Calculated properties

Task: estimate the HISS result for O vacancy with added F near the amorphous La2O3/amorphous SiO2 interface (1.8 Å into the a-La2O3 from interface 1) (remark: one site in one model; shallow levels aren't counted; includes a wider rearrangement of the stack).
Answer: lowest-formation-energy charge state with the Fermi level at the valence band edge of amorphous La2O3 3 e and equilibrium charge state at EF = EC in a-La2O3 -1 e